Calculated properties

Q: What does r2SCAN+rVV10 give for a substitutional bromine impurity at the selenium site (Br(Se)) in rhombohedral Bi2Se3 (#166) (on the 6c site with 3 Bi neighbours at a mean 2.85 Å)?
A: The Bader charge of the Br atom in charge state +1 is -0.53 e.